Calculated properties

Q: What does RPBE on rescaled r2SCAN geometries give for brittle cleavage parallel to the (10-10) crystallographic plane of palladium silicide (Pd2Si) (P-62m, No. 189) (Fe2P-type, cut at an interlayer spacing of 1.49 Å, Pd,Si termination opposite an Pd termination) (remark: not checked against measurements)?
A: The rigid decohesion energy (sum over both surfaces, no relaxation) is 2.95 J m-2 and the maximum traction under rigid separation (estimated at the r2SCAN peak-traction opening) is 21.1 GPa.

Task: estimate the r2SCAN+rVV10//rev-vdW-DF2 result for Hf(N(CH3)2)2(NH3)* ⟶ Hf(N(CH3)2)2* + NH3* at the Hf/N-terminated HfN(100) surface (remark: the same calculation in rev-vdW-DF2 missed its lab check; only an estimate, as no saddle converged).
Answer: activation energy from the adsorbed reactant 0.99 eV

Q: What does r2SCAN give for an O atom (bonded to 2 Ga and 1 Zn; 3.21 Å from the defect) at an O vacancy with one H 2.5 Å away (charge -1; as H on metal; the missing O was bonded to 1 Ga and 2 Zn; the metals nearest to the vacant site are Ga at 1.6 Å, Zn at 1.7 Å, Zn at 2.2 Å, Ga at 2.9 Å and Ga at 3.3 Å) in amorphous GaZnO_x (Ga/Zn = 1/1) (remark: not checked against measurements; a learned potential made the glass; metals trap two of the electrons; without the cell's charged background, about 0.2 eV higher per unit of positive charge; with the core hole its sign may differ)?
A: The initial-state oxygen 1s core-electron binding energy minus its mean value in the film without defects is 0.12 eV and the O 1s binding energy shift in the initial-state approximation, relative to the same atom without the defect is -0.02 eV.

Task: estimate the ωB97M-V/C-PCM//B3LYP-D4 result for the aqueous cleavage of the Si-N bond of Si(NH2)3-NH2 (a cluster model of silicon nitride) by water (6 further explicit waters, in pure water, associative path) (remark: this method missed its lab check; ωB97M-V's Si-N barriers are far below those from measured etch rates).
Answer: effective activation Gibbs energy at 25 °C (maximum rise above the lowest preceding minimum, reactants included) 86.9 kJ/mol and log10 of the pseudo-first-order Eyring rate constant per bond in s⁻¹ at 25 °C in pure water -2.4

Q: What does ωB97M-V/SMD//B3LYP-D4 with no outer waters give for aqueous [Mn(C2H8N2)2(H2O)2]²⁺ (octahedral, sextet, ligand bound by 4 amine N; ligand, in any protonation state: ethylenediamine)?
A: The minimum ligand amine N–Mn bond order (Wiberg) is 0.17, the WBI_max(Mn–N_amine), ligand is 0.18 and the WBI(Mn–OH₂) is 0.13.

Q: What does HSE06 give for a Ta–Ga defect pair (Ta_{Zr}–Ga_{Zr}) in monoclinic zirconium dioxide (charge +1, spin 1/2, about C1 symmetry, nucleus: O with 3 Zr at 2.04 to 2.18 Å, 2.93 Å from the atom with the most spin) (remark: a lower, rearranged state exists)?
A: The ¹⁷O Fermi contact term is -3.80 MHz, the anisotropic ¹⁷O hyperfine coupling constant b (A∥ = a + 2b) is -4.24 MHz, the ¹⁷O NQCC is -0.94 MHz, the nuclear quadrupole coupling asymmetry η is 0.50, the Voronoi spin population of the atom is 0.023 electrons and the N_s↑ − N_s↓ in the atom's PAW sphere is 0.001 electrons.

Q: What does r2SCAN on HSE06 geometries give for a Cu substitutional on Ge (Cu_{Ge}) in rutile germania (charge -2, spin 1/2, about C2h symmetry, nucleus: Ge with 6 O at 1.83 to 1.96 Å, 3.38 Å from the atom with the most spin, mean of 2 alike) (remark: the isotropic part lacks core polarization)?
A: The isotropic hyperfine coupling A_iso of the ⁷³Ge nucleus is -3.05 MHz and the ⁷³Ge axial hyperfine parameter b (defined by A∥ = a + 2b) is -0.22 MHz.

Task: estimate the HSE06-D3(BJ)//r2SCAN+rVV10 result for the reaction AlI* + F* + HI(g) → AlI2* + HF(g) at a top Al atom (originally bonded to 5 F) on α-AlF3 (11-20) surface (1.39 nm² surface cell) (remark: not checked against measurements; a state may be metastable).
Answer: reaction energy of ligand uptake 0.74 eV